Ba24AuIn16P31 in P1, carriers: holes; HSE06 without spin-orbit coupling, at 300 K; hole density-of-states effective mass (HSE06, no SOC) 2.79 m₀